Computed values

## defect chalcopyrite CdGa$_2$Te$_4$
r2SCAN results
ΔE$_f$: -0.47 eV per atom

## Hf$_4$CoC$_2$ (Cmcm)
r2SCAN results
volume per atom: 15.0 Å3/atom

## HfTa$_2$O$_7$ (P2$_1$2$_1$2$_1$)
r2SCAN+rVV10 results
volume per atom: 10.0 Å3/atom

## Cr23C6-type Ni$_{23}$B$_6$
PBEsol results
ΔE$_f$: -0.22 eV per atom

## Mo$_2$C (I4$_1$/amd)
r2SCAN results
net magnetization: 0.00 μB per atom

## Fe$_5$Ir$_7$ (Cmmm)
r2SCAN results
K$_0$: 263 GPa

## Au2GeMoO6 (P-1)
r2SCAN+rVV10 results
net magnetization: 0.00 μB per atom

## V$_2$O$_3$ (Pna2$_1$)
r2SCAN+U results
remark: not an altermagnet
spin polarisation of the current along its most favourable direction: 0.00 %
maximum altermagnetic splitting ΔE$_{max}$: 0.00 eV
mean altermagnetic spin-splitting energy ⟨ΔE⟩: 0.000 eV

## GaHfN$_2$ (Pm)
r2SCAN results
volume per atom: 12.0 Å3/atom

## B2 PdIn
r2SCAN results
K$_0$: 134 GPa

## Ba6Ni3Sc2IrO18 (R-3m)
r2SCAN+U results
net magnetization: 0.00 μB per atom

## SnWO$_4$ (Pnna)
r2SCANh results
ΔE$_f$: -1.98 eV per atom
expt.: SnWO4 (phase not stated): formation enthalpy -1163 kJ/mol (298 K)

## AuAlWO6 (P222)
r2SCAN results
mass density: 8.33 g/cc
E$_{compound}$ − E$_{competing}$ phases: 68 meV per atom
cohesive energy of the solid: 5.48 eV per atom

## Cr$_6$C (P2$_1$/m)
r2SCAN results
ΔE$_f$: 0.06 eV per atom

## BeWN$_2$ (R3m)
r2SCAN, at 300 K with vibrations results
r2SCAN volume at 300 K including vibrational effects: 8.96 Å3/atom

## LaBiPdS$_5$ (Pmc2$_1$)
r2SCAN+rVV10 results
net magnetization: 0.00 μB per atom

## AcNbO$_4$ (I4$_1$/a)
r2SCAN results
K$_0$: 110 GPa

## Ti$_3$CrGe$_8$ (C222)
PBEsol results
remark: the magnetic order is undecided
maximum local magnetic moment: 1.17 μB
μ_0M_s: 0.07 T
Fermi-level spin polarization magnitude: 37 %
energy change from FM to the most stable non-FM ordering: 2 meV per magnetic atom

## Ti2Ga2N (C2/m)
r2SCAN results
mass density: 6.15 g/cc
E$_{compound}$ − E$_{competing}$ phases: 57 meV per atom
cohesive energy of the solid: 5.00 eV per atom
N(E$_F$): 0.33 per eV per atom

## Ca$_2$Sc$_2$O$_5$ (P2$_1$/m)
r2SCAN results
theoretical bandgap energy: 3.65 eV

## Ba$_2$TiO$_4$ (I4/mmm)
r2SCAN results
K$_0$: 114 GPa

## Zn$_3$Fe$_2$GeS$_8$ (Pc)
r2SCAN results
net magnetization: 0.00 μB per atom

## ZnAl$_2$Se$_4$ (Cm)
r2SCAN results
rigidity modulus: 12 GPa
Young's modulus: 31 GPa

## L12 TaCo$_3$ (Pm$\bar{3}$m)
r2SCAN results
net magnetization: 0.46 μB per atom